Calculated properties

When TiCo6Ge3Si3 (space group P6mm) is calculated with PBEsol, the net magnetization is 0.02 Bohr magnetons per atom. We ran mBJ on ilmenite-type MnSnO3 (space group R-3) (-1.5% biaxial strain in the (0001) plane) and found that its net magnetization is 0.00 Bohr magnetons per atom. When EuMn2Sb2 (space group P3m1) (at 6 GPa) is calculated with PBE, the net magnetization is 1.38 Bohr magnetons per atom. We ran PBE on Mn2SnTiO6 (space group R3) and found that its net magnetization is 0.00 Bohr magnetons per atom.